Calculations on interstitial hydrogen near the interface between amorphous Al$_2$O$_3$ and the underlying amorphous InGaZn$_4$O$_7$ (2.2 Å into the amorphous InGaZn4O7 from interface 1, bonded to 1 O at charge +1, bonded to 2 Ga at charge -1) with hybrid DFT (HSE06) (remark: one site in one model; one charge is only metastable; this method missed its lab check) yield an ε(+1/0) − E$_{VBM}$, a-InGaZn$_4$O$_7$ of 5.55 eV, a trap level (+1/0) below E$_C$ of a-InGaZn$_4$O$_7$ of -3.08 eV, an ε(+1/0) − E$_{VBM}$, a-Al$_2$O$_3$ of 5.34 eV, a trap level (+1/0) below E$_C$ of a-Al$_2$O$_3$ of 0.10 eV, an ε(+1/-1) − E$_{VBM}$, a-InGaZn$_4$O$_7$ of 3.57 eV and a trap level (+1/-1) below E$_C$ of a-InGaZn$_4$O$_7$ of -1.10 eV.
With RPBE//r2SCAN+rVV10, we obtain for hydroxylated anatase TiO$_2$(001) (4.7 terminal OH nm⁻²) after exchange of 1.6 OH nm⁻² for F (1.28 nm² cell) (remark: a rebuilt layer, which a real surface needn't reach) a vacuum level offset between the modified and unmodified surfaces (modified minus unmodified), referenced to the bulk-like region of the slab of 0.36 eV.
With scalar-relativistic MP2, we obtain for an isolated pair of neutral Na and In atoms (lowest electronic state found, relative to the separate atoms) (remark: not checked against measurements) an E$_{int}$ at R = 1.1 Å of 61.74 eV, an E$_{int}$ at R = 1.2 Å of 39.89 eV, an E$_{int}$ at R = 1.3 Å of 26.34 eV, an E$_{int}$ at R = 1.4 Å of 17.82 eV, an E$_{int}$ at R = 1.5 Å of 12.33 eV and an E$_{int}$ at R = 1.6 Å of 8.695 eV.
With B2GP-PLYP-D3(BJ)//ωB97X-D3(BJ), we obtain for the gas-phase dissociation CH2(SiMe3)2 → (CH3)2SiCH2Si(CH3)3 + CH3 (parent molecule: bis(trimethylsilyl)methane) (remark: not checked against measurements) a 0 K bond dissociation energy of 3.83 eV.
Calculations on one CO2 molecule in low-density amorphous SiO$_2$ network (at one cell's lowest site, centred 3 Å from the nearest atom of the undisturbed glass, closest contact C to O 3.01 Å) with r2SCAN on r2SCAN+rVV10 geometries (remark: not checked against measurements; the glass is a bond-switching model) yield a binding energy of the dissolved species in the host (free gas as zero, negative if bound) of -0.19 eV.
Calculations on the reduction [SnF$_3$(OH)$_2$(H$_2$O)]⁻ + 2 H⁺ + 2 e⁻ → [SnF$_3$]⁻ + 3 H$_2$O in aqueous solution with ωB97M-V/SMD//B3LYP-D4 with no outer waters (remark: this method missed its lab check; the method's mean absolute error on like measurements is 0.49 V) yield a standard potential E° vs. SHE of 0.34 V.
Calculations on the reaction CH3CH2C* → CH3CHC* + H* on Si-terminated C54-TiSi2(111) with RPBE//rev-vdW-DF2 yield an activation barrier relative to the adsorbed reactant of 0.69 eV.
With DFT (r2SCAN), we obtain for $\mathrm{Mn_{Si}}$ in β-silicon nitride (net spin 2 μB at charge +1 and 3 μB at charge 0) (remark: from an extrapolated curve; such barriers missed their lab check, and real ones can be far lower) a ΔE$_b$ for hole capture, q = 0 (classical, from potential energy curves along the configuration coordinate) of 0.01 eV and a nonradiative hole capture barrier in the Marcus approximation, charge state 0 before capture of 0.02 eV.
With DFT (r2SCAN), we obtain for V3Ga2N in P4132 (r2SCAN structure) (remark: a lower, magnetic state may exist) a ⟨v$_F$⟩ of 1.61 ×10⁵ m/s.
Calculations on a-HfO$_2$, initial OH density 6.7 nm⁻², OH → Br exchange 5.0 nm⁻² (1.20 nm² cell) with HSE06//r2SCAN+rVV10 (remark: a rebuilt layer, which a real surface needn't reach; one patch of a glass that a learned potential made) yield a valence band maximum of the slab relative to vacuum of -7.89 eV and a conduction band minimum of the slab relative to vacuum of -3.01 eV.
Calculations on $\mathrm{Ge_{N}}$ in wurtzite aluminum nitride in P6$_3$mc, No. 186 (charge 0, spin 1/2, about C1 symmetry, nucleus: Al with 3 N at 1.88 to 1.89 Å and 1 Ge at 2.26 Å, 2.26 Å from the atom with the most spin) with r2SCAN on HSE06 geometries (remark: the isotropic part lacks core polarization) yield an isotropic ²⁷Al HFCC of -14.7 MHz and an axial part b of the aluminum-27 hyperfine interaction (A∥ = A$_{iso}$ + 2b) of 0.53 MHz.
With RPBE on r2SCAN geometries, we obtain for an Ru atom occupying an Hf site in amorphous Hf$_{41}$Si$_{11}$N$_{48}$ (mean over sites) (remark: not checked against measurements; a learned potential made the glass; some hops differ from the host atom's; some hops don't start from their lowest state; sites were chosen for an easy hop of the host's atom) an E$_b$(solute–V_Hf), neighbouring pair, positive for attraction of -0.45 eV.
With DFT (r2SCAN), we obtain for a nearest-neighbor $\mathrm{Mn_{Ga}}$–$\mathrm{Va_{Ga}}$ pair in hexagonal gallium nitride (net spin 4 μB at charge +1 and 5 μB at charge 0) (remark: the spin is unsure) a ΔQ (+1/0) of 1.31 amu^½ Å and a largest single-atom relaxation between charge states +1 and 0 of 0.12 Å.
With DFT (r2SCAN), we obtain for NiSi (MnP-type), (110) twin boundary, Al on Ni site (substituting on the most open Ni site, one solute atom per 0.68 nm²) (remark: not checked against measurements) a solute binding energy relative to a substitutional site in bulk NiSi, negative if bound of -0.66 eV.
Calculations on the reaction ReO(NH$_2$)(g) → Re(NH$_2$)(g) + O(g) with r2SCAN-D4//ωB97X-D3(BJ) (remark: not checked against measurements) yield a 0 K bond dissociation energy of 7.24 eV.
Calculations on the gas-phase ion-pair formation e⁻ + PHMe2 → PHMe⁺ + CH3⁻ + e⁻ with B2GP-PLYP-D3(BJ)//ωB97X-D3(BJ) (remark: not checked against measurements) yield a thermochemical onset at 0 K of 11.72 eV.
With r2SCAN on r2SCAN+rVV10 geometries, we obtain for a free-standing (100) film of 12 cation layers cut from antipolar orthorhombic (Pbca) Hf0.5Zr0.5O2 (indexed on a 10.0 × 5.2 × 5.1 Å cell, Hf and Zr in alternate planes, bare) (remark: not checked against measurements) a γ$_{surf}$ (mean of both faces) of 1.99 J m-2, an energy with respect to the bulk monoclinic (P21/c) phase of 314.7 meV per cation, an E(parent bulk) − E(monoclinic P21/c bulk) of 40.9 meV per cation and a size of the vacuum-level shift from one face to the other of 0.00 eV.
With DFT (r2SCAN), we obtain for a Zn atom (bonded to 4 O; 3.59 Å from the defect) at an O vacancy (charge 0; the missing O was bonded to 3 In and 1 Ga; nearest metals In at 1.9 Å, In at 2.0 Å, In at 2.5 Å, Ga at 2.5 Å and Ga at 2.9 Å) in InGaZnO$_4$ in the amorphous phase (remark: such values missed their lab check; a learned potential made the glass) a ⁶⁷Zn NMR quadrupolar coupling parameter C_Q of 23.4 MHz and a η (EFG) of 0.45.
With DFT (r2SCAN), we obtain for an O atom (bonded to 2 In and 2 Zn; to 3 In and 2 Zn without the defect; 3.99 Å from the defect) at interstitial H (charge +1; as a hydroxyl; nearest metals Zn at 2.4 Å, Zn at 2.4 Å, Zn at 2.4 Å, In at 2.5 Å and In at 2.7 Å) in amorphous ternary oxide containing indium and zinc in a mole ratio of 1 to 3 (remark: not checked against measurements; a learned potential made the glass; without the cell's charged background, about 0.2 eV higher per unit of positive charge; with the core hole its sign may differ) an initial-state oxygen 1s core-electron binding energy minus its mean value in the film without defects of 0.24 eV and an initial-state ΔBE(O 1s) vs. the same atom without the defect of 0.09 eV.
Calculations on the reactant complex of the gas-phase reaction MoH2Cp2 + Si(NH2)3 → MoHCp2 + SiH(NH2)3 (doublet; second reactant: a molecular model of a K centre, which is a threefold Si with an unpaired electron; surface modeled: silicon nitride) with r2SCAN-D4//ωB97X-D3(BJ) (remark: not checked against measurements) yield a ΔH_298 with respect to the isolated reactants of -98.7 kJ mol⁻¹.
With r2SCAN-D4//ωB97X-D3(BJ), we obtain for the gas-phase dissociative ionization e⁻ + RuCpMe(CO)2 → RuCpMe(CO) + CO⁺ + 2 e⁻ (remark: not checked against measurements) a thermochemical onset at 0 K of 16.21 eV.
With harmonic transition-state theory on RPBE//rev-vdW-DF2, we obtain for bond scission in SiH$_2$Cl* yielding SiH$_2$* + Cl* on hexagonal MoSi$_2$(10$\bar{1}$1) terminated by Si atoms (remark: a pose with a barely broken bond is lower; the path may rise further; only an estimate, as no saddle converged) a log10(k$_1$/s⁻¹), forward step, T = 200 °C of 11.5, a log10(k$_1$/s⁻¹), forward step, T = 300 °C of 11.6 and a log10(k$_1$/s⁻¹), forward step, T = 400 °C of 11.6.
Calculations on In on Be's site in wurtzite BeO in P63mc (charge +1, no free-carrier scattering, averaged over directions) with PBEsol (partly with r2SCAN force constants) + T-matrix and Boltzmann transport (remark: the same calculation in r2SCAN missed its lab check on dopants that give free carriers; the defect's scattering is probably a little low; from a small supercell, whose images affect the defect strongly) yield a critical defect density n$_c$ for a 10% loss of lattice thermal conductivity (LTC) at 300 K of 5e+18 cm^-3 and a critical defect density n$_c$ for a 50% loss of lattice thermal conductivity (LTC) at 300 K of 6.9e+19 cm^-3.
With rev-vdW-DF2//r2SCAN+rVV10, we obtain for the reaction In(CH3)2* + F* → In vacancy + InF(CH3)2(g) at a top In atom (originally bonded to 6 F) on (01$\bar{1}$2) facet of InF$_3$ (1.17 nm² cell) (remark: not checked against measurements; a state may be metastable) an E$_{des}$(etch product) of 2.53 eV.